Simulation summary

1. BaGaPt$_{2}$ [R-3m]: DFT (r2SCAN) real part ε$_{1}$ of the complex permittivity for 633 nm light -4.3, dielectric loss factor ε″ at 633 nm wavelength 9.7
2. Au$_{4}$Ba$_{3}$Ca$_{4}$ [Immm]: DFT (r2SCAN) real part ε$_{1}$ of the complex permittivity for 633 nm light -9.5, dielectric loss factor ε″ at 633 nm wavelength 9.0
3. BCo$_{4}$Tm [P6/mmm]: DFT (r2SCAN) real part ε$_{1}$ of the complex permittivity for 633 nm light -6.0, dielectric loss factor ε″ at 633 nm wavelength 24
4. Ca$_{6}$Mg$_{6}$Sr [Immm]: DFT (r2SCAN) real part ε$_{1}$ of the complex permittivity for 633 nm light -9.7, dielectric loss factor ε″ at 633 nm wavelength 4.5
5. CoHfInRh [F-43m]: DFT (r2SCAN) real part ε$_{1}$ of the complex permittivity for 633 nm light 8.0, dielectric loss factor ε″ at 633 nm wavelength 16
6. Al$_{5}$Mo [P321]: DFT (r2SCAN) real part ε$_{1}$ of the complex permittivity for 633 nm light 13, dielectric loss factor ε″ at 633 nm wavelength 28
7. Au$_{2}$CaGa$_{4}$Pd [R-3m]: DFT (r2SCAN) real part ε$_{1}$ of the complex permittivity for 633 nm light -13, dielectric loss factor ε″ at 633 nm wavelength 27
8. Ga$_{3}$Rh$_{2}$Ru [P-3m1]: DFT (r2SCAN) real part ε$_{1}$ of the complex permittivity for 633 nm light 4.6, dielectric loss factor ε″ at 633 nm wavelength 16
9. NiZn$_{6}$ [Cmcm]: DFT (r2SCAN) real part ε$_{1}$ of the complex permittivity for 633 nm light -6.7, dielectric loss factor ε″ at 633 nm wavelength 25
10. BaPtSn3 [I4mm]: DFT (r2SCAN) real part ε$_{1}$ of the complex permittivity for 633 nm light 1.8, dielectric loss factor ε″ at 633 nm wavelength 23
11. Cu$_{2}$LaSn$_{2}$ [P2$_{1}$/m]: DFT (r2SCAN) real part ε$_{1}$ of the complex permittivity for 633 nm light -0.26, dielectric loss factor ε″ at 633 nm wavelength 19
12. AgPd$_{2}$Sc$_{2}$ [P4/mbm]: DFT (r2SCAN) real part ε$_{1}$ of the complex permittivity for 633 nm light -4.1, dielectric loss factor ε″ at 633 nm wavelength 12
13. Ca$_{4}$LaS$_{5}$ [I4/mmm]: DFT (r2SCAN) real part ε$_{1}$ of the complex permittivity for 633 nm light 3.2, dielectric loss factor ε″ at 633 nm wavelength 0.78
14. CoNbPd [Cmcm]: DFT (r2SCAN) real part ε$_{1}$ of the complex permittivity for 633 nm light 11, dielectric loss factor ε″ at 633 nm wavelength 30
15. Au$_{5}$Cu$_{2}$Ga [I4/mmm]: DFT (r2SCAN) real part ε$_{1}$ of the complex permittivity for 633 nm light -12, dielectric loss factor ε″ at 633 nm wavelength 11
16. NiO$_{3}$PScSr$_{2}$ [P4/nmm]: DFT (r2SCAN) real part ε$_{1}$ of the complex permittivity for 633 nm light 3.6, dielectric loss factor ε″ at 633 nm wavelength 2.6
17. Al$_{2}$MgPd$_{2}$ [P4/mbm]: DFT (r2SCAN) real part ε$_{1}$ of the complex permittivity for 633 nm light -2.8, dielectric loss factor ε″ at 633 nm wavelength 21
18. Al$_{3}$IrPd$_{2}$Sc$_{3}$ [P-62m]: DFT (r2SCAN) real part ε$_{1}$ of the complex permittivity for 633 nm light -2.4, dielectric loss factor ε″ at 633 nm wavelength 19
19. BiInTl [P-6m2]: r²SCAN+rVV10 real part ε$_{1}$ of the complex permittivity for 633 nm light -9.8, dielectric loss factor ε″ at 633 nm wavelength 18
20. AlGaSrZn$_{2}$ [Imm2]: DFT (r2SCAN) real part ε$_{1}$ of the complex permittivity for 633 nm light 5.9, dielectric loss factor ε″ at 633 nm wavelength 18
21. Ti2CuGe2 [C2/m]: DFT (r2SCAN) real part ε$_{1}$ of the complex permittivity for 633 nm light 3.4, dielectric loss factor ε″ at 633 nm wavelength 18
22. AsRu$_{5}$V$_{2}$ [Pbam]: DFT (r2SCAN) real part ε$_{1}$ of the complex permittivity for 633 nm light 15, dielectric loss factor ε″ at 633 nm wavelength 52
23. NbMo3Ga2C2 [P3m1]: DFT (r2SCAN) real part ε$_{1}$ of the complex permittivity for 633 nm light 1.6, dielectric loss factor ε″ at 633 nm wavelength 15
24. Al$_{3}$Ti$_{4}$ [P6/mmm]: DFT (r2SCAN) real part ε$_{1}$ of the complex permittivity for 633 nm light -4.2, dielectric loss factor ε″ at 633 nm wavelength 21
25. HgO$_{4}$Tl$_{8}$ [C2/m]: r²SCAN+rVV10 real part ε$_{1}$ of the complex permittivity for 633 nm light 8.3, dielectric loss factor ε″ at 633 nm wavelength 7.8
26. Pd$_{4}$Ti$_{2}$Zn$_{3}$ [C2/m]: DFT (r2SCAN) real part ε$_{1}$ of the complex permittivity for 633 nm light 3.3, dielectric loss factor ε″ at 633 nm wavelength 24
27. Bi$_{2}$Ga$_{3}$In$_{8}$ [C2/m]: DFT (r2SCAN) real part ε$_{1}$ of the complex permittivity for 633 nm light -33, dielectric loss factor ε″ at 633 nm wavelength 25
28. copper germanium sulphide (Cu$_{2}$GeS$_{3}$) [P31m]: DFT (r2SCAN) real part ε$_{1}$ of the complex permittivity for 633 nm light 10, dielectric loss factor ε″ at 633 nm wavelength 6.0
29. Rh$_{7}$Si$_{6}$Y$_{4}$ [Im-3m]: DFT (r2SCAN) real part ε$_{1}$ of the complex permittivity for 633 nm light 7.5, dielectric loss factor ε″ at 633 nm wavelength 27
30. Ru$_{5}$Si$_{2}$TaZr$_{2}$ [P4/mbm]: DFT (r2SCAN) real part ε$_{1}$ of the complex permittivity for 633 nm light 20, dielectric loss factor ε″ at 633 nm wavelength 23
31. Hf$_{2}$NiTa [P4/mmm]: DFT (r2SCAN) real part ε$_{1}$ of the complex permittivity for 633 nm light -11, dielectric loss factor ε″ at 633 nm wavelength 28
32. Cu$_{2}$Sc$_{2}$Zn [Immm]: DFT (r2SCAN) real part ε$_{1}$ of the complex permittivity for 633 nm light -9.7, dielectric loss factor ε″ at 633 nm wavelength 12